Computed values

With transition-state theory on rev-vdW-DF2//r2SCAN+rVV10, we obtain for RuO4 adsorbed on a full inhibitor layer of pyridine (bound by pyridine → C5H4N* + ½ H2; 4.7 per nm²), less one molecule per cell, on clean Cu(111) surface (1.48 nm² cell, gas at 10 Pa) (remark: not checked against measurements; with estimated vibrations) a log₁₀ of the equilibrium fractional surface coverage of the undissociated molecule at 250 °C, reactions excluded of 0.0.
With transition-state theory on r2SCAN+rVV10, we obtain for tricarbonyl(trimethylenemethane)ruthenium adsorbed on a full inhibitor layer of butanethiol (bound by BuSH → C4H9S* + ½ H2; 5.4 per nm²) on clean Pt(111) surface (1.67 nm² cell, gas at 10 Pa) (remark: not checked against measurements; with estimated vibrations) a log₁₀ of the equilibrium fractional surface coverage of the undissociated molecule at 250 °C, reactions excluded of -10.3.